First-principles data

Formula & Symmetry & Theory & Nearest neighbours (Rh–Si) [Å] & Nearest neighbours (Rh–Al) [Å] & Nearest neighbours (La–Rh) [Å] \\
\hline
AlLa$_{2}$Rh$_{4}$Si$_{3}$ & No. 115 & DFT-r2SCAN & 2.44 & 2.49 & 3.18 \\